Calculated properties

Y8Ge5Se (I-4) by r²SCAN => elastic constant (C16) -3.9 GPa
TaZn2Ga4 (I4/mmm) by r²SCAN => interband ε2 (0.5 eV) 35, interband ε2 (0.75 eV) 35, interband ε2 (1 eV) 43, interband ε2 (1.25 eV) 21, interband ε2 (1.5 eV) 13, interband ε2 (2 eV) 10